- B-type Er2SiO5, (10-1) face, terminated by O over O and Er: r2SCAN (remark: 4f levels left out) energy of filled surface states above the top of the valence band 0.45 eV, offset of the empty surface band minimum below the bulk CBM 0.21 eV, directionally averaged tensile surface stress 0.9 N/m
- Ca4HfN4 (P-1), (2-21) surface, ending in CaN (out of Ca4HfN4) over Ca3HfN3 (out of Ca4HfN4) and Ca4HfN4: r2SCAN energy of filled surface states above the top of the valence band 0.31 eV, offset of the empty surface band minimum below the bulk CBM 1.19 eV, directionally averaged tensile surface stress -0.3 N/m
- Cs2SrV4O12 (P4/mmm), (001) face, terminated by a half-occupied layer of Cs2Sr over 4 O: r2SCAN energy of filled surface states above the top of the valence band 0.56 eV, directionally averaged tensile surface stress -1.2 N/m
- Cs3B6H12Se4Br (P63mc), (10-10) face, terminated by a half-occupied layer of H2Br2 over 2 H: r2SCAN energy of filled surface states above the top of the valence band 0.25 eV, directionally averaged tensile surface stress 0.0 N/m
- Y6MoO12 (R-3), (0001) surface, ending in 3 O over 3 O and 3 Y: r2SCAN energy of filled surface states above the top of the valence band 0.18 eV, directionally averaged tensile surface stress 1.8 N/m
- YTi2O5 (Pmmn), (010) face, terminated by O over Ti: r2SCAN energy of filled surface states above the top of the valence band 0.13 eV, directionally averaged tensile surface stress 1.8 N/m
- K2(H6TeO6)(SeO4) (C2/c), (10-1) face, terminated by K over H: r2SCAN energy of filled surface states above the top of the valence band 0.15 eV, directionally averaged tensile surface stress 0.0 N/m
- Rb2CrO4 (Pnma), (010) face, terminated by O over Rb2CrO2: r2SCAN energy of filled surface states above the top of the valence band 0.32 eV, directionally averaged tensile surface stress 0.0 N/m